Calculated properties

We ran r²SCAN ΔSCF on r²SCAN+rVV10 geometries on a surface Co atom (bonded to 9 Co, and to Cl of the adsorbate; 0.1 Å above the adsorbate-free surface's top heavy atom; one of 4 alike) beside intact adsorbed HfCp2Cl2 on adsorbate-free Co (0001) facet (adsorbed at a surface density of 1.19 × 10¹⁴ per cm²) (remark: its lab check passed, but had no case like this; its calibration, in a metal, may not carry over; about the mean of a spin-split line) and found that its Co 2p3/2 BE (vs. E$_{F}$, one-point calibration to experiment) is 778.29 eV.